DFT results

| Crystal | Symmetry | System | Method | Remark | Result |
|---|---|---|---|---|---|
| Mn3Cu4Ge2 | P-62m, no. 189 | (10-10) face, 12.0-Å-thick slab | DFT-HSE06 | - | density of states within about 0.2 eV of the Fermi level 0.309 states/eV per atom; spin polarisation near the Fermi level -35.23 %; largest spin moment on one atom 4.297 μB |
| PtCuAl | P-3m1, no. 164 | (11-20) face, 4.2-Å-thick slab | r2SCAN+SOC | doubtful | density of states within about 0.2 eV of the Fermi level 0.418 states/eV per atom |
| Hf2GaN | P6_3/mmc, no. 194 | - | DFT-HSE06 | - | density of states within about 0.2 eV of the Fermi level 0.255 states/eV per atom |
| SrAu3Sn2 | C2/m, no. 12 | (100) face, 8.3-Å-thick slab | DFT-PBEsol | doubtful | density of states within about 0.2 eV of the Fermi level 0.313 states/eV per atom |
| YAgAl | P-6m2 | (11-20) surface, 6.9 Å film | DFT-HSE06 | doubtful: the cells may differ in a second way, such as a distortion that only some of them made, so their differences needn't come from the stated change | density of states within about 0.2 eV of the Fermi level 0.536 states/eV per atom |
| Hf4RuZn3 | P4/mmm, no. 123 | (110) face, 11.5-Å-thick slab | SG4 | - | density of states within about 0.2 eV of the Fermi level 0.720 states/eV per atom |
| WSi3C4 | Cm, no. 8 | (010) face, 7.7-Å-thick slab | DFT-r2SCAN | - | density of states within about 0.2 eV of the Fermi level 0.240 states/eV per atom |
| CaCu2Al2 | I4/mmm, no. 139 | (100) face, 8.3-Å-thick slab | DFT-HSE06 | doubtful | density of states within about 0.2 eV of the Fermi level 0.402 states/eV per atom |
| Nb2Cu3Al | P6_3/mmc, no. 194 | (10-10) face, 8.5-Å-thick slab | HSE12s | - | density of states within about 0.2 eV of the Fermi level 0.469 states/eV per atom; spin polarisation near the Fermi level 3.32 %; largest spin moment on one atom 0.542 μB |
| Ca3Cu2Al7 | C2/m, no. 12 | (100) face, 13.5-Å-thick slab | DFT (LDA) | - | density of states within about 0.2 eV of the Fermi level 0.473 states/eV per atom |
| Cr5Mn | C2/m, no. 12 | - | DFT-r2SCAN | - | density of states within about 0.2 eV of the Fermi level 0.880 states/eV per atom |
| ScAuAg | I4mm, no. 107 | (110) face, 7.4-Å-thick slab | DFT-r2SCAN | - | density of states within about 0.2 eV of the Fermi level 0.695 states/eV per atom |
| TiV3C2P2 | P3m1, no. 156 | - | v2-sregTM | - | density of states within about 0.2 eV of the Fermi level 0.366 states/eV per atom |
| ZrTiC | C2/m, no. 12 | (001) face, 10.8-Å-thick slab | SOGGA | - | density of states within about 0.2 eV of the Fermi level 0.914 states/eV per atom |
| ScPtNiGa | P63mc | (10-10) surface, 10.8 Å film | DFT-PBEsol | - | density of states within about 0.2 eV of the Fermi level 0.546 states/eV per atom |
| Ti3Ir2NiIn2Al | Amm2, no. 38 | (010) face, 19.0-Å-thick slab | BLYP | - | density of states within about 0.2 eV of the Fermi level 0.690 states/eV per atom |
| Cu2GeSTe2 | Imm2, no. 44 | (100) face, 8.3-Å-thick slab | vdW-DF3-opt1 | - | density of states within about 0.2 eV of the Fermi level 0.593 states/eV per atom |
| Nb6Ni7 mu phase | - | (10-11) face, 12.4-Å-thick slab | DFT-PBEsol | - | density of states within about 0.2 eV of the Fermi level 1.124 states/eV per atom |
| Ti3Al7 | C2/m, no. 12 | (110) face, 15.0-Å-thick slab | SCAN+rVV10 | - | density of states within about 0.2 eV of the Fermi level 0.460 states/eV per atom |
| Ca2Au2Cu | Immm | - | DFT-HSE06 | - | density of states within about 0.2 eV of the Fermi level 0.326 states/eV per atom |
| MgZr | P4/nmm, no. 129 | (101) face, 8.7-Å-thick slab | DFT-PBEsol | - | density of states within about 0.2 eV of the Fermi level 1.044 states/eV per atom |
| SrMg2Rh | Cmcm, no. 63 | (001) face, 4.0-Å-thick slab | DFT-r2SCAN | - | density of states within about 0.2 eV of the Fermi level 0.457 states/eV per atom |
| Mg2Pd5Al | Pbam, no. 55 | (100) face, 13.5-Å-thick slab | DFT-r2SCAN | - | density of states within about 0.2 eV of the Fermi level 0.303 states/eV per atom |
| CaGa4 | I4/mmm, no. 139 | - | PBEsol+D3(BJ) | - | density of states within about 0.2 eV of the Fermi level 0.208 states/eV per atom |